DFT results

r2SCAN+rVV10 gives TlAsO2 [Pbcm] an atomic volume of 17.9 Å³/atom.

r2SCAN gives LuIrSn [No. 189] an atomic volume of 20.2 Å³/atom.